Calculated properties

[PET-OMAD-S (machine-learned potential)] GeSSe in Cc, #9: energy relative to the I212121 order = -0.146 meV/atom